Calculated properties

Crystal & Case & Functional & Remark & Result \\
\hline
Ti2In5/diamond(100) metal-semiconductor junction & - & r2SCAN with HSE06 band edges & this method failed its lab check & electron barrier height 3.61 eV; hole barrier height 1.69 eV \\
Pt3In on β-Ga2O3(100) & - & r2SCAN with HSE06 band edges & this method failed its lab check & electron barrier height 0.64 eV; hole barrier height 3.55 eV \\
ZrSi/Ga2AsSb(110) metal-semiconductor junction & - & r2SCAN with HSE06 band edges & this method failed a lab check: a barrier's change between two contacts on one III–V crystal; this method failed a lab check: a barrier's change between two nitrides or other such compounds on Si or Ge & electron barrier height 0.10 eV; hole barrier height 0.31 eV \\
interfacial gallium impurity on silicon lattice sites, ZrSi2(010) on Si(001) & 2D concentration of 1.69×10¹⁴ atoms per cm² & DFT-HSE06 & a lone dopant may differ; an idealized interface; the same calculation in r2SCAN failed its lab check & electron Schottky barrier height 0.42 eV; SBH for holes 0.73 eV \\
V2Ga5/AlSb(110) metal-semiconductor junction & - & r2SCAN with HSE06 band edges & this method failed its lab check & electron barrier height 0.96 eV; hole barrier height 0.61 eV \\
Zr5Si3/Si(110) metal-semiconductor junction, with interfacial W & - & r2SCAN with HSE06 band edges & this method failed its lab check & electron barrier height 0.26 eV; hole barrier height 0.86 eV \\
LuPd(110) [Pm-3m] deposited on As2Se3(010) [P21/c] & - & r2SCAN+rVV10 with HSE06 band edges & this method failed a lab check: a barrier's change between two metals on one substrate & electron barrier height 1.07 eV; hole barrier height 0.90 eV \\
Fm-3m LaS(100) on Fddd SrN6(011) & - & r2SCAN+rVV10 with HSE06 band edges & this method failed a lab check: a barrier's change between two metals on one substrate & electron barrier height 0.34 eV; hole barrier height 4.57 eV \\
VSi2/Si(110) metal-semiconductor junction, with interfacial Al & - & r2SCAN with HSE06 band edges & this method failed its lab check & electron barrier height 0.60 eV; hole barrier height 0.52 eV \\
TiSi2/AlAs(001) metal-semiconductor junction & - & r2SCAN with HSE06 band edges & this method failed a lab check: a barrier's change between two contacts on one III–V crystal; this method failed a lab check: a barrier's change between two nitrides or other such compounds on Si or Ge & electron barrier height 0.76 eV; hole barrier height 1.23 eV \\
Rh3Se8/AlN(000-1) metal-semiconductor junction & - & r2SCAN with HSE06 band edges & this method failed its lab check & electron barrier height 3.50 eV; hole barrier height 2.11 eV \\
Zn(0001)/single-layer HfS2 & - & r2SCAN+rVV10 with HSE06 band edges & this method failed a lab check: a barrier's change between two contacts, against spectra & electron barrier height 0.279 eV; hole barrier height 1.774 eV \\
Fd-3m NdMg2(110) on Fd-3m La2Zr2O7(110) & - & r2SCAN+rVV10 with HSE06 band edges & this method failed a lab check: a barrier's change between two metals on one substrate; 4f levels left out & electron barrier height 1.17 eV; hole barrier height 4.37 eV \\
Pd5In3/InGaP2(110) metal-semiconductor junction & - & r2SCAN with HSE06 band edges & this method failed its lab check & electron barrier height 1.08 eV; hole barrier height 0.65 eV \\
ZrGe on AlN(000-1) & - & r2SCAN with HSE06 band edges & this method failed its lab check & electron barrier height 2.17 eV; hole barrier height 3.44 eV \\
Hf3Si2/Si(100) metal-semiconductor junction, with interfacial Ga & - & r2SCAN with HSE06 band edges & this method failed its lab check & electron barrier height 0.29 eV; hole barrier height 0.83 eV \\
CoSi2/Si(100) metal-semiconductor junction, with interfacial Au & - & r2SCAN with HSE06 band edges & this method failed its lab check & electron barrier height 0.61 eV; hole barrier height 0.50 eV \\
Pm-3m PdCu3(111) on P-3m1 CaCd2Sb2(0001) & - & r2SCAN+rVV10 with HSE06 band edges & this method failed a lab check: a barrier's change between two metals on one substrate & electron barrier height 0.44 eV; hole barrier height 0.14 eV \\
VRh3/H-terminated diamond(110) metal-semiconductor junction & - & r2SCAN with HSE06 band edges & this method failed its lab check & electron barrier height 4.85 eV; hole barrier height 0.45 eV \\
Nb5Si3/3C-SiC(100) metal-semiconductor junction & - & r2SCAN with HSE06 band edges & this method failed its lab check & electron barrier height 0.46 eV; hole barrier height 1.77 eV \\
Ag(001) on NaF(110) (rock salt structure) & - & r2SCAN+rVV10 with HSE06 band edges & - & electron barrier height 3.69 eV \\
Fm-3m Co2MnSi(110) on Pn-3m SiC2N4(110) & - & r2SCAN+rVV10 with HSE06 band edges & this method failed a lab check: a barrier's change between two metals on one substrate & electron barrier height 2.57 eV; hole barrier height 2.99 eV \\
V5Si3/InP(110) metal-semiconductor junction & - & r2SCAN with HSE06 band edges & this method failed its lab check & electron barrier height 0.29 eV; hole barrier height 1.05 eV \\
YGe on GaN(000-1) & - & r2SCAN with HSE06 band edges & this method failed its lab check & electron barrier height 0.43 eV; hole barrier height 2.72 eV \\